Computed values

At the ωB97M-V/SMD//B3LYP-D4 level, the second transition state in the aqueous cleavage of the Si-N bond of Si(NH2)(OH)2-N(SiH3)2 (a cluster model of silicon nitride) by OH⁻ (3 further explicit waters, etchant at 1 mol/L, associative path; at this point: H transfer) shows a Si-N Wiberg bond order (bond to the leaving group) of 0.66, an intrinsic atomic orbital charge on the central Si of 1.78 e and an intrinsic atomic orbital charge on the leaving N of -1.33 e.
According to scalar-relativistic LDA, an isolated Ge⁰–Sn⁰ atom pair (collision: head-on, energy: CM frame, electronic state: lowest found) (remark: not checked against measurements) has a distance of closest approach (at 1000 eV) of 0.646 Å and a distance of closest approach (at 3000 eV) of 0.462 Å.
According to r2SCAN+rVV10, tBuOH adsorbed on amorphous SiO2 with 4.1 OH per nm² (0.69 intact molecules per nm²) (remark: one small patch, and a learned potential made the glass; the surface is metastable, as it has a lower form) has a net Bader charge on the adsorbate of 0.07 e and a vacuum level shift on adsorption of 0.12 eV.
At the DFT-r2SCAN level, a Ga atom (neighbours O at 1.82, 1.85, 1.85 and 1.86 Å; nearest metal Ga at 2.90 Å; 2.41 Å from the defect) at interstitial H (charge +1; as a hydroxyl; nearest metals Ga at 2.4 Å, Zn at 2.5 Å, Ga at 3.1 Å, In at 3.2 Å and Zn at 3.7 Å) in amorphous In-Ga-Zn oxide (In:Ga:Zn = 3:2:1) (remark: such values missed their lab check; a learned potential made the glass) shows a quadrupole coupling C_Q of ⁷¹Ga of 18.2 MHz and a field-gradient asymmetry η of 0.40.
At the LAK on r2SCAN geometries level, an O vacancy holding one H (charge 0; as H on metal; the missing O was bonded to 2 Ga and 1 Zn; nearest metals Zn at 2.1 Å, In at 2.1 Å, In at 2.5 Å, Ga at 3.2 Å and Ga at 3.6 Å) in amorphous InGaZnO_x (In/Ga/Zn molar ratio 2/3/1) (remark: not checked against measurements; a learned potential made the glass; this form is never the stable one in HSE06) shows a standard deviation of the whole ESR pattern from In, Ga and H hyperfine splittings of 601.8 mT, a standard deviation of the whole ESR pattern from In, Ga and H hyperfine splittings (without the nucleus that adds most) of 11.9 mT and a participation ratio of the spin (as a share of a cell of about 170 atoms) of 0.029.
According to PBEsol at r2SCAN's lattice, the B-Te pair (B_Si–Te_Si) in diamond cubic Si (charge state +1, C_3v symmetry) has a mean distance from B to 3 Si neighbours (for the defect's B, 64-site cell, one k-point) of 2.078 Å.
According to ωB97M-V/C-PCM//B3LYP-D4, the SiF3-NHSiH3 + H2SO4 reaction in water (Si–N bond breaking, silicon nitride cluster model) (associative mechanism, 3 additional explicit waters, preformed etchant complex at 1 mol/L) (remark: this method missed its lab check; the change with temperature is unreliable; rough, as its top isn't a saddle; ωB97M-V's Si-N barriers are far below those from measured etch rates) has a log10 of the Eyring rate per bond in s⁻¹ (80 °C, 1 mol/L of preassociated etchant) of 5.2 and a log10 of the Eyring rate per bond in s⁻¹ (160 °C, 1 mol/L of preassociated etchant) of 4.8.
According to harmonic transition-state theory on optB88-vdW//rev-vdW-DF2, the reaction Ru(Me-amd)2* → Ru(Me-amd)* + Me-amd* on Ru(0001) (Me-amd: N,N'-dimethylacetamidinate) (remark: the same calculation in rev-vdW-DF2 missed its lab check on barriers) has a log10 of the forward rate constant in s⁻¹ (200 °C) of 10.0, a log10 of the forward rate constant in s⁻¹ (300 °C) of 11.3, a log10 of the forward rate constant in s⁻¹ (400 °C) of 12.2 and a log10 of the backward rate constant in s⁻¹ (300 °C, per site at unit coverages) of 9.5.
At the DFT-r2SCAN level, vanadium substituting for Ca in fluorite CaF2 shows a distance from the V atom to its nearest neighbour, F (charge -1) of 2.08 Å, a displacement of the V atom from the lattice site (charge -1) of 1.03 Å, a distance from the V atom to its nearest neighbour, F (charge -3) of 2.13 Å and a displacement of the V atom from the lattice site (charge -3) of 0.95 Å.
At the PBEsol ΔSCF on r2SCAN+rVV10 geometries level, a surface Mo atom (bonded to 10 Mo, and to 2 C of the adsorbate; 0.2 Å above the adsorbate-free surface's top heavy atom; one of 2 alike) beside intact adsorbed tricarbonyl(1,3-cyclohexadiene)ruthenium on bare Mo(110) (coverage 0.89 per nm²) (remark: its lab check passed, but had no case like this) shows a core-level Mo 3d5/2 binding energy (from the Fermi level, calibrated to one measured line) of 227.88 eV and a core-level Mo 3d5/2 binding-energy shift (relative to the substrate's own line) of -0.01 eV.
At the DFT-r2SCAN level, C1 (CaF2-type) CoSi2 with Mn substituted on Si sites at the Σ11 (113)[1-10] symmetric tilt grain boundary (0.94 nm² per solute atom) (remark: not checked against measurements; the host has moments that may be an artifact; the fracture surfaces are metastable) shows a Rice-Wang change in the work of separation per solute atom (negative if embrittling) (solute left where the cleavage finds it) of 0.23 eV, a change in the work of separation per area (solute left where the cleavage finds it) of 0.04 J/m² and a free-surface segregation energy from a substitutional site in bulk CoSi2 (negative if bound) (solute left where the cleavage finds it) of -0.46 eV.
At the r2SCAN+rVV10 level, one Cr atom on free-standing monolayer 1H-MoS2 with a 21.8° tilt boundary of pentagons and heptagons, with S-S bonds (where it lands) (remark: this method missed its lab check) shows a distance from the sheet's mid-plane of 1.25 Å.
According to r2SCAN+rVV10, wurtzite ZnO with Mg on 50% of the cation sites ((0001) film at +1% biaxial strain, one quasi-random Zn24Mg24O48 cell) (remark: not checked against measurements) has a longitudinal sound speed along c at open circuit of 6.81 km/s.
According to HISS, an interstitial H2O (molecular or as 2 OH) in a-In-Ga-Zn-O with In:Ga:Zn = 2:1:2 (at a site beside a void where it rests at charge 0 as two hydroxyls, with O bonded to In at 2.19 Å, Zn at 2.24 Å, In at 2.28 Å, and O bonded to Zn at 2.07 Å, Zn at 2.15 Å, In at 2.23 Å) (remark: a learned potential made the glass; not checked against measurements, and a related check on crystals missed; one site in one model) has an energy as two hydroxyls less that as the whole molecule of 0.00 eV.
At the optB88-vdW//PBE0-D3(BJ) level, the gas-phase reaction Al(CH3CH(CH2)CH3)3 → AlH(CH3CH(CH2)CH3)2 + CH3C(CH2)CH3 (remark: the same calculation in ωB97M-V missed its lab check) shows a reaction enthalpy at 298 K of 95.2 kJ/mol.
At the DFT-r2SCAN level, the O vacancy in InGaZnO4 (space group #10) (cation-ordered model, O sublattice site surrounded by 3 In + 1 Zn at 2.12 Å on average, spin moment 1 μB at charge +1 and 0 μB at charge 0, higher-energy local minimum at charge 0) (remark: one charge is never the lowest (negative U); one vibration describes it poorly; such values missed their lab check) shows a Huang Rhys factor (charge +1, from the geometry of charge 0) of 50, an effective phonon energy (charge +1, along the +1/0 configuration coordinate) of 18 meV, a Huang Rhys factor (charge 0, from the geometry of charge +1) of 33 and an effective phonon energy (charge 0, along the +1/0 configuration coordinate) of 17 meV.